Calculated properties

IrMoZrHf (F-43m, no. 216), (110)-oriented surface, 9.2 Å thin film / TASK / work function Φ: 3.86 eV
SnAuAs (C2, no. 5), (100)-oriented surface, 10.0 Å thin film / MACE-MPA-0 (machine-learned potential) / specific surface energy: 0.33 J m-2
Ag2RhBr6 (P-31m), sheet, 2 layers / PBEsol / density of states within about 0.2 eV of the Fermi energy: 1.005 states/eV per atom
ZrAsS (Immm, no. 71), (100)-oriented surface, 8.9 Å thin film / r2SCAN+SOC / work function Φ: 4.19 eV
Ir6TiMg5, (001)-cut slab, ~13 Å slab cut parallel to {110} of the cubic parent structure, with In occupying the outermost Mg sites / r2SCAN / calculated electronic band gap: 0.00 eV
Sc2ZrGaN (P4/mmm) / OFR2 / density of states within about 0.4 eV of the Fermi energy: 0.511 states/eV per atom
Zr4WZn3 (P4/mmm), (110) surface, 7.1 Å film / HSE06 / density of states within about 0.2 eV of the Fermi energy: 0.833 states/eV per atom
PtCo4Fe, (10-10)-cut slab, about 10 Å thick, with palladium in place of the outermost cobalt / PBEsol / work function Φ: 4.55 eV
AuIrFe16 (C2/m, no. 12) / r2SCAN (remark: doubtful: it includes the strain energy of another functional's geometry) / ΔE_mix vs. I4/mmm Fe8Ir and I4/mmm Fe8Au: 6.757 meV/atom
Heusler GaNi2Ti, (110)-oriented surface, 8.2 Å thin film / PBEsol / work function Φ: 4.35 eV
SnNb2Hf (P21/m, no. 11), (010)-oriented surface, 3.6 Å thin film / HSE06 / density of states within about 0.2 eV of the Fermi energy: 0.784 states/eV per atom
WNb5C3 (P3m1, no. 156), Mo substituting for W, 1 in every 4 substituted / r2SCAN / a: 3.121 Å / c-axis lattice parameter: 14.74 Å / average bond length at the dopant site (3 nearest neighbors): 2.141 Å / change in average atomic volume: 0.035 %